[optB88-vdW//rev-vdW-DF2] H-transfer step from adsorbed CH₃CCH to the Mo(110) surface, CH₃CCH* → CH₂CCH* + H* (remark: not checked against measurements): energy of reaction with all species adsorbed separately = 0.16 eV